Calculated properties

* Ca3Ga4O9 (Cmm2), (110) surface, ending in half a plane of O over Ga: r2SCAN energy of occupied surface states above the valence band maximum 0.88 eV, scalar surface stress ½ Tr f (positive if tensile) -0.5 N/m
* BiGdO4 (001) surface (P21/c), top layer O, then GdO: r2SCAN energy of occupied surface states above the valence band maximum 0.40 eV, scalar surface stress ½ Tr f (positive if tensile) 0.2 N/m
* RuHoSr2O6 (010) surface (P21/c), top layer O, then O and Sr: r2SCAN (remark: 4f levels left out) energy of occupied surface states above the valence band maximum 0.23 eV, scalar surface stress ½ Tr f (positive if tensile) 0.4 N/m
* α-gallium(III) oxide (10-11) surface (R-3c), top layer O, then Ga: r2SCAN energy of occupied surface states above the valence band maximum 0.84 eV, lowest empty surface level below the bottom of the conduction band 0.10 eV, scalar surface stress ½ Tr f (positive if tensile) 0.9 N/m
* trirutile iron tellurate (100) surface, top layer 3 O, then Fe2Te: r2SCAN+U energy of occupied surface states above the valence band maximum 0.32 eV, scalar surface stress ½ Tr f (positive if tensile) 1.1 N/m
* Os2Mg4LiH13 (10-11) surface (P63/mmc), top layer MgH, then MgH3: r2SCAN energy of occupied surface states above the valence band maximum 0.27 eV, lowest empty surface level below the bottom of the conduction band 1.19 eV, scalar surface stress ½ Tr f (positive if tensile) 0.3 N/m
* orthorhombic barium metaniobate (110) surface (C2221), top layer NbO2, then BaNbO3: r2SCAN energy of occupied surface states above the valence band maximum 0.70 eV, scalar surface stress ½ Tr f (positive if tensile) -0.4 N/m
* Ca2Al2SiO7 (P21), (001) surface, ending in O over CaSiO: r2SCAN energy of occupied surface states above the valence band maximum 1.02 eV, lowest empty surface level below the bottom of the conduction band 0.33 eV, scalar surface stress ½ Tr f (positive if tensile) 0.7 N/m